First-principles data

We ran DFT-r2SCAN on an O atom (bonded to 3 Ga; 3.43 Å from the defect) at an O vacancy (charge +2; the missing O was bonded to 2 Ga and 2 Zn; nearest metals Ga at 2.0 Å, Zn at 2.4 Å, Ga at 2.8 Å, Zn at 2.9 Å and Zn at 3.3 Å) in amorphous indium gallium zinc oxide with an atomic ratio of In:Ga:Zn = 1:4:1 (remark: not checked against measurements; a learned potential made the glass; without the cell's charged background, about 0.2 eV higher per unit of positive charge; with the core hole its sign may differ) and found that its initial-state contribution to the O 1s binding energy shift from the average over O atoms in the defect-free film is 0.47 eV and its initial-state O 1s core-level binding energy shift relative to the same atom in the defect-free structure is 0.13 eV.

When the aqueous equilibrium [Zr(OH)4(H2O)2] + C4H6O4 ⇌ [Zr(C4H4O4)(OH)2(H2O)2] + 2 H2O (ligand, in any protonation state: succinate) is calculated with r2SCAN-D4/SMD//B3LYP-D4 with no outer waters (remark: not checked against measurements, and ωB97M-V/SMD's mean absolute error on binding constants is 9.3 log units), the log K_eq at 25 °C is 6.3.

When Ni at the Σ13 (31-40)[0001] symmetric tilt grain boundary in hcp Ru (one solute atom per 0.83 nm²) is calculated with DFT-r2SCAN (remark: only its sign was checked against measurements; the host has moments that may be an artifact), the free-surface minus interface segregation energy per solute atom (Rice-Wang, negative = embrittling), with the most stable site on either fracture surface is -0.30 eV and the change in ideal work of separation per area, solute in its most stable free-surface site on either side is -0.06 J m⁻².

We ran RPBE//r2SCAN+rVV10 on the reaction HCl(g) → HCl(surface, split or whole) on HCl/m-ZrO2(-111) at a coverage of 3.0 HCl per nm², starting from the clean surface (surface unit cell of 1.33 nm²) (remark: not checked against measurements; a rebuilt layer, which a real surface needn't reach) and found that its mean differential reaction energy over the coverage step from 1.5 per nm² to this coverage is -0.95 eV.

We ran r2SCAN+rVV10 on the band of the Ge-P stretch of PH2 bonded to Ge (one mode per cell) at the reacting site after the step PH3(g) → PH2* + H* (at the two atoms of one dimer (bare Ge and bare Ge)) on clean Ge(001)-(2×1) surface (2.6 nm² supercell) (remark: the product may have lower forms) and found that its vibrational frequency in the harmonic approximation is 341 1/cm and its harmonic wavenumber with deuterium substituted for hydrogen is 333 1/cm.

We ran DFT-r2SCAN on the Mn–As complex (Mn_Ga–As_N) in wurtzite GaN (most favourable atomic arrangement for each defect charge) (remark: not checked against measurements) and found that its ΔV_rel (q = -1, E_F = E_V) is 19.9 Å3, its relaxation volume for q = -1, E_F at the CBM is 14.2 Å3, its sensitivity of the defect formation energy to biaxial tensile strain in the (001) plane, charge state -1, electron chemical potential at the VBM is -376 meV/% and its formation energy strain slope, uniaxial tension ∥ [100], q = -1, E_F − E_VBM = 0 is -127 meV/%.

When O on As's site next to a vacancy of Ga in zinc-blende GaAs [F-43m] (net spin 1 μB at charge -1 and 0 μB at charge -2) is calculated with r2SCAN + one-dimensional multiphonon theory with HSE06 coupling (remark: from an extrapolated curve; other routes probably dominate; such values missed their lab check badly, and real capture can be far faster), the hole capture cross section by direct multiphonon emission at 300 K for the defect in charge state -2 is 6.2e-16 cm².

When the etch step (*O)2SiCl2 + Cl2(g) → (*O)SiCl3 + *OCl (Cl2 breaking the Si-O back bond; once the site has reacted with 1 HCl) on α-cristobalite SiO2(101) surface with a coverage of 4.9 Cl/nm² (1.63 nm² supercell) is calculated with transition-state theory on r2SCAN+rVV10 (remark: this method missed its lab check on barriers; a lower path may exist), the log10(r/s⁻¹) for barrier crossing per vacant site from the gas at 1 Torr and 25 °C is -38.8, the log10(r/s⁻¹) for barrier crossing per vacant site from the gas at 1 Torr and 250 °C is -21.3, the log10(r/s⁻¹) for barrier crossing per vacant site from the gas at 1 Torr and 600 °C is -11.9, the log₁₀[k(25 °C)/s⁻¹] for reaction from the adsorbed complex is -33.3, the log₁₀[k(250 °C)/s⁻¹] for reaction from the adsorbed complex is -14.1 and the log₁₀[k(600 °C)/s⁻¹] for reaction from the adsorbed complex is -3.9.

We ran r2SCAN ΔSCF on r2SCAN+rVV10 geometries on a C atom (bonded to 2 H, N and C; one of 4 alike) of intact adsorbed Hf(NEtMe)4 on a-InGaZnO4 with OH coverage of 6.9 nm⁻² (θ = 0.43 nm⁻²) (remark: its lab check passed, but had no case like this; one small patch, and a learned potential made the glass; the surface is metastable, as it has a lower form; at best metastable, as a reacted form is lower) and found that its C 1s binding energy (referenced to the vacuum level of the adsorbate-free surface, calibrated to one measured line) is 290.24 eV.

We ran DFT-r2SCAN on an O atom (bonded to 2 Ga and 1 Zn; 2.73 Å from the defect) at an O vacancy (charge 0; the missing O was bonded to 2 Ga and 1 Zn; nearest metals Ga at 1.4 Å, Zn at 1.9 Å, Ga at 2.0 Å, Ga at 3.3 Å and Ga at 3.4 Å) in Ga-Zn-O in the amorphous phase (Ga:Zn at. ratio 1:1) (remark: not checked against measurements; a learned potential made the glass; with the core hole its sign may differ) and found that its initial-state contribution to the O 1s binding energy shift from the average over O atoms in the defect-free film is -0.47 eV and its initial-state O 1s core-level binding energy shift relative to the same atom in the defect-free structure is -0.26 eV.

We ran binary-encounter-Bethe (BEB) theory on Hartree-Fock orbitals with an ωB97M-V threshold on gaseous GeHBr2 (name: dibromogermyl radical) (remark: this method missed its lab check) and found that its maximum total electron-impact ionization cross section is 11.6 Å².

When interstitial W in monoclinic HfO2 [P21/c] (net spin 0 μB at charge +6 and 1 μB at charge +5) is calculated with DD-r2SCAN (remark: an unsure charge correction), the configuration-coordinate difference ΔQ between the q = +6 and q = +5 equilibrium geometries is 2.28 amu^½ Å and the ΔR_max between charge states +6 and +5 is 0.11 Å.